Q: What does DFT (PBEsol) give for an anatase TiO₂ supercell of 8 formula units with 2 Ti replaced by Sc and 2 Li added interstitially (lowest in energy of the arrangements tried, relaxed to σij = 0, P-1 space group, ideal anatase frame with a ≤ b, one domain, fixed-strain response at 0 K) (remark: the same calculation in r2SCAN+rVV10 missed its lab check; functionals give different space groups)?
A: The min. principal dielectric constant (static) is 21.5, the second-largest eigenvalue of the total (electronic + ionic) dielectric tensor is 44.7 and the static dielectric constant εs (largest principal component) is 83.6.

Q: What does r2SCAN+rVV10 with PBEsol's Born charges and ε∞ give for an anatase TiO₂ supercell of 16 formula units with 1 Ca and 2 Ta substituting for Ti (lowest-energy arrangement identified, zero stress, space group P1, ideal anatase setting with a ≤ b, monodomain, clamped (constant-strain) response at 0 K) (remark: this method missed its lab check; the cell is polar, so this may be a frozen ferroelectric's response)?
A: The min. principal dielectric constant (static) is 27.5, the second-largest eigenvalue of the total (electronic + ionic) dielectric tensor is 57.7 and the static dielectric constant εs (largest principal component) is 62.6.

Q: What does DFT (PBEsol) give for Sr-site-substituted SrTiO₃ in the perovskite structure (4 Ca per 8 f.u.) (one quasi-random cell, (111) film at 0% biaxial strain, space group P1, pseudocubic axes a ≤ b ≤ c, single domain at 0 K and fixed strain) (remark: the same calculation in r2SCAN+rVV10 missed its lab check; the perovskite cell's tilts and polarity may come from its cation order; a very soft mode makes the permittivity uncertain normal to the film; the cell is polar, so this may be a frozen ferroelectric's response; omits the quantum motion that keeps real SrTiO3 non-polar)?
A: The min. principal dielectric constant (static) is 41.3, the second-largest eigenvalue of the total (electronic + ionic) dielectric tensor is 171 and the static dielectric constant εs (largest principal component) is 388.

Q: What does DFT (PBEsol) give for Ti-site-substituted BaTiO₃ in the perovskite structure (1 Si per 8 f.u.) (stress-free, space group Cm, pseudocubic axes a ≤ b ≤ c, single domain at 0 K and fixed strain) (remark: the same calculation in r2SCAN+rVV10 missed its lab check; functionals give different space groups; the cell is polar, so this may be a frozen ferroelectric's response)?
A: The min. principal dielectric constant (static) is 25.2, the second-largest eigenvalue of the total (electronic + ionic) dielectric tensor is 125 and the static dielectric constant εs (largest principal component) is 159.